- Al(acac)I adsorbed on Al/Sc-terminated Al3Sc(111), acac: acetylacetonate: rev-vdW-DF2 (remark: some starts fell apart, so it may be short-lived) work function change on adsorption (one adsorbate per 1.16 nm²) -0.51 eV, highest harmonic wavenumber of the adsorbate 3069 cm-1